Calculated properties

Compound	Symmetry	Case	Functional	Remark	Result
monoclinic ZrSnNa<sub>2</sub>SeS<sub>3</sub>	Pm, monoclinic	-	hybrid DFT (HSE06)	-	theoretical band gap 0.33 eV
hexagonal Zn<sub>2</sub>AuAgZr<sub>2</sub>	P-6m2, hexagonal	-	hybrid DFT (HSE06)	-	theoretical band gap 0.00 eV
orthorhombic Al<sub>3</sub>Nb<sub>5</sub>	Cmmm, orthorhombic	-	DFT (r2SCAN)	-	density 6.621 g/cm³; mean distance to the nearest neighbour 2.811 Å; lattice constant a 8.623 Å; lattice constant b 8.774 Å; lattice constant c 3.616 Å; mean distance from the Al site to its 12 nearest neighbours 2.908 Å
SrSn5	P6/mmm	-	mBEEF	-	volume 28.1 Å³/atom
NbTi3Si2Ge2	Pm	-	DFT (LDA)	doubtful: it includes the strain energy of another functional's geometry	formation energy -0.68 eV/atom
tetragonal Ag<sub>4</sub>TiSc<sub>5</sub>In<sub>2</sub>	I4/mmm, tetragonal	-	SevenNet-0 (machine-learned potential)	doubtful: it relaxed to a cell whose proportions differ from the given one's by over 8%	transverse speed of sound in a polycrystal 1.458 km/s; elastic Debye temperature 179.2 K
rock-salt MgSe	-	external pressure of 4.5 GPa	DFT (r2SCAN)	-	mean lattice thermal conductivity at 300 K 18.50 W/(m K); mean lattice thermal conductivity at 300 K with a single isotope of each element 19.36 W/(m K)
GeSi2	I41/amd	-1% uniaxial strain along [100]	sX-LDA	-	theoretical band gap 0.66 eV
orthorhombic NbTaHfC<sub>3</sub>	Imm2, orthorhombic	-	DFT (r2SCAN)	-	lattice constant a 3.197 Å; lattice constant b 4.524 Å; lattice constant c 9.592 Å; density 11.69 g/cm³; mean distance to the nearest neighbour 2.248 Å; shortest distance from Ta to its first shell of neighbours 2.234 Å
tetragonal AgGa₂AsTe₂	I-4m2, No. 119	-	DFT (r2SCAN)	-	formation energy -0.34 eV/atom
tetragonal SnCuPd<sub>2</sub>	I4/mmm, tetragonal	under biaxial strain of -1.5% in the (010) plane	DFT (r2SCAN)	-	lowest optical phonon at the zone centre (negative if imaginary) 94.89 cm⁻¹
Au2AgZn	P4/mmm	-	DFT (PBEsol)	-	volume 16.1 Å³/atom
cubic HfRbCsCl<sub>6</sub>	F-43m, cubic	-	r2SCAN+D3(BJ)-ATM	doubtful	hole mass (harmonic mean over directions) 1.748 m_e
monoclinic ordered AuGaPSb<sub>0.5</sub>As<sub>0.5</sub>	P2, monoclinic	-	sX-LDA	-	theoretical band gap 0.00 eV
hexagonal WZrS<sub>4</sub>	P-6m2, hexagonal	-	RPA@r2SCAN	-	formation energy -1.19 eV/atom
tetragonal GaPt<sub>2</sub>Ag	I4/mmm, tetragonal	-	DFT (PBEsol)	doubtful: the cell is unstable against strain in DFT	elastic constant C11 204.4 GPa; elastic constant C12 224.2 GPa; elastic constant C13 179.8 GPa; elastic constant C33 247.5 GPa; elastic constant C44 60.17 GPa
orthorhombic Cu<sub>2</sub>SrO<sub>3</sub>	Pmmn, orthorhombic	-0.5% [001] uniaxial strain	PBEsol+DMFT	-	largest lasting moment of a d shell in the paramagnet 0.790 μB; largest instantaneous moment of a d shell 0.919 μB
Ta2Se	P4/nmm	-1.6% uniaxial strain along [110]	r2SCAN+D3(BJ)	-	mean transverse strain 0.485 %
rhombohedral KFrI<sub>2</sub>	R-3m, rhombohedral	-	HSE06+BSE	-	refractive index at 589 nm with excitons 1.942
orthorhombic PtPdGeSi	Pmc2<sub>1</sub>, orthorhombic	same cell size and shape as CoPtGeSi	DFT (r2SCAN)	-	mean distance to the nearest neighbour 2.383 Å; mean distance from the Pd site to its 10 nearest neighbours 2.595 Å
monoclinic Au<sub>4</sub>Ta	C2/m, monoclinic	-	hybrid DFT (HSE06)	-	formation energy 0.04 eV/atom
orthorhombic InZnAg<sub>2</sub>	Cmmm, orthorhombic	-	DFT (r2SCAN)	-	lattice constant a 5.952 Å; lattice constant b 7.837 Å; lattice constant c 3.073 Å; density 9.175 g/cm³; mean distance to the nearest neighbour 2.901 Å
tetragonal Al<sub>3</sub>Fe<sub>4</sub>	I4/mmm, tetragonal	+1.5% [001] uniaxial strain	DFT (LDA)	-	magnetic moment 1.09 μB/atom
monoclinic ordered Zn<sub>1.5</sub>Cd<sub>0.5</sub>OS	C2, monoclinic	(001) biaxial strain, ε<sub>∥</sub> = +3%, ε<sub>⊥</sub> = 0	DFT (PBEsol)	doubtful	static dielectric constant 12.5